r2SCAN gives BaNi5Sb3 [Cmcm] a ΔH_f of -0.38 eV/atom.
Meep, on r²SCAN with the gap of HSE06 gives BiGaO3 [Pcca] a flat-lens zone efficiency at λ = 532 nm of 38.4 %.
r2SCAN gives Hf3N4Y [Cmmm] a volumetric mass density of 11.58 g cm⁻³, a signed distance to the hull of all other phases (positive above) of 40 meV atom⁻¹, a cohesive energy per atom of 7.20 eV/atom and a density of states at the Fermi energy of 0.26 per eV per atom.
Boltzmann equation in r²SCAN gives ordered Mg0.5Zn0.5SiAs2 [I-4] a ratio of coherence conductivity κ_c to total lattice thermal conductivity κ_L at 300 K (BTE with the r2SCAN functional) of 0.49 %, a κ_L,max/κ_L,min at 300 K (r2SCAN, BTE) of 1.01, a κ_lat along the lowest-conductivity axis (T = 300 K, BTE, r²SCAN) of 16.32 W/(m·K), a r2SCAN Boltzmann-equation mean phonon linewidth relative to frequency at 300 K of 0.62 % and an orientationally averaged κ_lat at 300 K from r2SCAN of 16.4 W/(m·K).
vdW-DF-cx gives TaBSe [R-3m] a volumetric mass density of 10.11 g cm⁻³, a signed distance to the hull of all other phases (positive above) of -59 meV atom⁻¹ and a density of states at the Fermi energy of 0.19 per eV per atom.
r2SCAN predicts that O9Sr3Y4 [R32] has a ΔH_f of -3.46 eV/atom.
r²SCAN+U gives F2MnNiO2 [Cmmm] (remark: the magnetic order is undecided) a maximum local magnetic moment of 2.64 μ_B, a volume magnetization μ_0M of 0.96 T and an energy gain of the FM state over the most stable alternative spin configuration of 0.0 meV per magnetic atom.
r²SCAN+rVV10 gives the (111) facet of Hf3O8Sn [P1] a surface energy σ of 1.70 J/m^2.